{"formula": "Mg2ZnN2", "sg": "C2/m", "xc": "MACE-MPA-0 (machine-learned potential)", "remark": "doubtful: it relaxed to a cell whose proportions differ from the given one's by over 8%", "volume [Å³ per atom]": 13.1}
{"formula": "MoWS2Se2", "sg": "P2/m", "xc": "PET-OMat-S+D3(BJ) (machine-learned potential)", "bulk modulus [GPa]": 58}
{"formula": "Ta2Pt", "sg": "I4/mmm", "case": "(001) slab, t_film = 12.7 Å", "xc": "PBEsol", "surface energy [J/m²]": 3.52}
{"formula": "ZnInAlTe4", "sg": "I-4", "case": "Hf dopant on an In site, 1 out of 5", "xc": "r2SCAN", "lattice constant a [Å]": 6.238, "lattice constant c [Å]": 11.88, "mean distance from the doped site to its 4 nearest neighbours [Å]": 2.780, "change in volume per atom [%]": 0.439}
{"formula": "Hf3RhCo2Al3", "case": "(10-10)-cut slab, approximately 12 Å thick, indexed in the ordered unit cell, with Ti on the outermost Hf sites", "xc": "HSE06", "density of states within about 0.2 eV of the Fermi level [states/eV per atom]": 0.495}
{"formula": "PbGeTeO6", "sg": "P312", "case": "(11-20) slab, t_film = 5.1 Å", "xc": "LDA", "remark": "doubtful: it includes the strain energy of another functional's geometry", "surface energy [J/m²]": 1.11}
{"formula": "Y2Pd4CuGa3", "sg": "P-4m2", "case": "neutral Cu antisite on the Ga site (5-fold site), cell size N_atoms = 40", "xc": "rev-vdW-DF2", "density of states within about 0.4 eV of the Fermi level [states/eV per atom]": 0.514}
{"formula": "Cu2P", "sg": "Fm-3m", "case": "(111) slab, t_film = 9.4 Å", "xc": "r2SCAN", "surface energy [J/m²]": 0.81}
{"formula": "Mo6SbAs", "sg": "Pm-3", "xc": "SevenNet-0 (machine-learned potential)", "volume [Å³ per atom]": 15.9}
{"formula": "ZnCuAl4O8", "sg": "F-43m", "xc": "TASK", "net moment [μB per atom]": 0.07}
{"formula": "hexagonal gallium(II) telluride", "sg": "P63/mmc", "case": "Sc dopant on a Te site, 1 out of 16", "xc": "r2SCAN+D3(BJ)", "substitution energy [eV]": 1.93}
{"formula": "SrCa5Zn6", "sg": "C2/m", "case": "neutral Zn vacancy (next to 7 Ca, 1 Sr and 6 Zn), 36-atom cell, from the pure elements", "xc": "r2SCAN", "defect formation energy [eV]": 0.69}
{"formula": "wolframite-type nickel(II) molybdate", "case": "(001) slab, t_film = 4.9 Å", "xc": "PBEsol", "remark": "not the ground state", "largest spin moment on one atom [μB]": 1.463}
{"formula": "BaSrLa2N2Se2", "sg": "Pc", "xc": "PBEsol", "volume [Å³ per atom]": 27.8}
{"formula": "CaAg2", "sg": "Imma", "case": "neutral vacancy on the Ag sublattice, supercell of 24 atoms, under silver-rich conditions", "xc": "r2SCAN", "defect formation energy [eV]": 0.78}
{"formula": "Ba2SiS4 (barium orthothiosilicate)", "sg": "Ama2", "case": "Sb dopant on a Si site, 1 out of 4", "xc": "BLYP", "net spin moment of the cell [μB]": 1, "largest spin moment on one atom [μB]": 0.180}
{"formula": "CdHgZn2Te4", "sg": "P-4m2", "case": "Ga dopant on a Hg site, 1 out of 4", "xc": "r2SCAN", "substitution energy [eV]": 0.47}
{"formula": "La4GeAsS2", "sg": "P2/m", "case": "neutral vacancy on the La sublattice (next to 1 As, 2 Ge and 3 S), 32-atom supercell, referenced to the pure elements", "xc": "LDA", "remark": "doubtful: it includes the strain energy of another functional's geometry", "defect formation energy [eV]": 4.89}
{"formula": "VNbO4", "sg": "Cmm2", "xc": "PET-OMat-S (machine-learned potential)", "volume [Å³ per atom]": 11.7}
{"formula": "KNaMg2P2", "sg": "P4mm", "case": "Te dopant on a P site (site 2 of 2), 1 out of 8", "xc": "PBEsol", "remark": "doubtful: the moment doesn't fit the electron count, so bands are partly filled on this k-mesh", "calculated widest gap near the Fermi level [eV]": 1.270, "calculated gap between filled and empty levels [eV]": 0.000}
{"formula": "Au3Cu2Zn3", "sg": "P-62m", "case": "Pd dopant on an Au site, 1 out of 9", "xc": "rev-vdW-DF2", "remark": "doubtful: it includes the strain energy of another functional's geometry", "substitution energy [eV]": -0.50}
{"formula": "SrMgH4", "sg": "Cmc21", "case": "(010) surface, 19.9 Å film", "xc": "r2SCAN+rVV10", "calculated smallest direct gap [eV]": 3.617}
{"formula": "TiNiSi2", "sg": "P4/nmm", "xc": "PET-OMat-S (machine-learned potential)", "remark": "without LO-TO splitting", "top optical phonon [cm⁻¹]": 384}
{"formula": "TiSi2C3", "sg": "P3m1", "case": "(11-20) slab, t_film = 9.4 Å", "xc": "HSE06", "calculated band gap [eV]": 1.50}